First-principles data

formula  space group  theory  remark  ΔE$_{f}$ [eV atom⁻¹]  experimental value
TiZrO$_{4}$  Cmmm  DFT-r2SCAN  -  -3.46  TiZrO4 (Pbcn): formation enthalpy = -2024.1 kJ/mol (298 K)
Ga$_{2}$Al$_{3}$Sb$_{2}$As$_{3}$  Cm  MACE-MPA-0+D3(BJ) (machine-learned potential)  -  -0.25  -
Rb$_{3}$Au$_{3}$Sb$_{2}$  R$\bar{3}$m  RPBE  doubtful: it includes the strain energy of another functional's geometry  -0.49  -
Mo$_{2}$Re$_{2}$SSe$_{7}$  P3m1  DFT (LDA)  doubtful: it includes the strain energy of another functional's geometry  -0.46  -
Ag$_{2}$Cl$_{3}$  R$\bar{3}$c  SevenNet-0 (machine-learned potential)  -  -0.49  -
cotunnite-type ThO$_{2}$  -  DFT (LDA)  -  -4.21  ThO2 (fluorite, Fm-3m): formation enthalpy = -292 kcal/mol
RbScCo$_{2}$F$_{10}$  Pmma  PBE+U  -  -2.88  -
Pt$_{3}$Au$_{5}$  P4mm  DFT (LDA)  doubtful: it includes the strain energy of another functional's geometry  0.08  -
Ti$_{2}$N$_{2}$ClBr  Pmm2  DFT-PBE  doubtful: it includes the strain energy of another functional's geometry  -1.52  -
SrCo3Ni2As3  Cmcm  DFT-PBE  -  -0.44  -
In6AlP5As2  R3m  PET-OMat-S (machine-learned potential)  -  -0.26  -
FePdB$_{2}$  I$\bar{4}$m2  PET-OMat-S (machine-learned potential)  -  -0.13  -